Simulation summary

Compound; Symmetry; System; Theory; Calculated band gap [eV]; experiment
In1 Sb1 Sn1(11-20) surface; #186; 4.2 Å film; DFT (LDA); 0.00; -
ordered Sr0.5Ca0.5AuGa(11-20) surface; #164; 6.8 Å film; DFT-HSE06; 0.00; -
Ga1 O1(110) surface; #44; 11.5 Å film; HSEsol; 0.00; -
UNi2In; Fm-3m; -; DFT-HSE06; 0.00; band gap = 0 eV (MnCu2Al type, a metal, no gap)